HSE06 predicts that U4Te3O4 (I4/mmm) (remark: doubtful) has a near-Fermi-level density of states (DOS, window half-width ≈ 0.4 eV) of 0.460 states/eV per atom and a spin polarization ratio near the Fermi energy of 96.91 %.
r2SCAN predicts that MnGaSn (I4/mmm) (spins alternating (110) planes) has a near-Fermi-level density of states (DOS, window half-width ≈ 0.4 eV) of 0.457 states/eV per atom, a largest atomic spin magnetic moment of 3.600 μB and a total energy relative to the ferromagnetically initialized calculation of 43.95 meV per Mn atom.
r2SCAN gives cubic AuSbSn (P213, #198) (biaxially strained by +1% in the (001) plane) a near-Fermi-level density of states (DOS, window half-width ≈ 0.4 eV) of 0.393 states/eV per atom, an energy difference ΔE with respect to the unstrained lattice of 2.508 meV atom⁻¹ and a half-trace of the in-plane stress tensor (compression negative) of 1.532 GPa.
r2SCAN+rVV10 predicts that tetragonal B3Cr5 (I4/mcm, #140) has a near-Fermi-level density of states (DOS, window half-width ≈ 0.4 eV) of 0.760 states/eV per atom.
r2SCAN+rVV10 predicts that VCrC (P-31m) has a near-Fermi-level density of states (DOS, window half-width ≈ 0.4 eV) of 0.681 states/eV per atom.
LDA gives La4AsS7 (P-4m2) a near-Fermi-level density of states (DOS, window half-width ≈ 0.4 eV) of 0.181 states/eV per atom.
PBEsol predicts that hexagonal AuMn3Nb2 (P63/mmc, #194) has a near-Fermi-level density of states (DOS, window half-width ≈ 0.4 eV) of 1.010 states/eV per atom, a Voigt–Reuss–Hill shear modulus of 105.1 GPa, a modulus of elasticity (Hill average) of 276.3 GPa, a C11 of 400.7 GPa, a C12 of 162.9 GPa and a C13 of 177.5 GPa.
r2SCAN+D3(BJ) gives TiSn3TeS7 (Pm) (on the lattice of ZrSn3TeS7) a near-Fermi-level density of states (DOS, window half-width ≈ 0.4 eV) of 0.149 states/eV per atom.